Simulation summary

Compound & Space group & Method & Remark & Result & measured \\
\hline
T′-La2CuO4 & I4/mmm & r²SCAN+U & - & incompressibility 138 GPa & La2CuO4 (orthorhombic, Cmce): bulk modulus = 112.5 GPa (single crystal, 297 K, from single-crystal elastic constants, resonant ultrasound) \\
(101)-oriented ordered Ge0.5Si0.5O2 surface & C2221 & PBEsol & may be polar & surface energy γ 1.80 J/m^2 & - \\
Cr5Si2O12 & P-1 & r²SCAN+U+rVV10 & - & elastic shear modulus 54 GPa; E-modulus 134 GPa & - \\
TaFeSi2 & Pbam & r2SCAN & - & calculated bandgap energy 0.00 eV & - \\
W5Si3 & P4/nmm & r2SCAN & - & ρ 14.39 g cm⁻³; ΔE vs. competing phases 6 meV/atom; crystal binding energy relative to isolated atoms 6.90 eV atom⁻¹; density of states at the Fermi energy 0.27 per eV per atom & W5Si3 (tetragonal, I4/mcm): density = 14.523 g/cm³ \\
LiPa2TaO8 & P2 & r2SCAN & - & cell volume per atom 12.1 Å³ per atom & - \\
Li2PrNdTe4 & P2/m & r2SCAN & - & formation energy from the elements -1.51 eV atom⁻¹ & - \\
Hf2TaWC4 & P63/mmc & r2SCAN & - & elastic shear modulus 214 GPa; E-modulus 520 GPa & - \\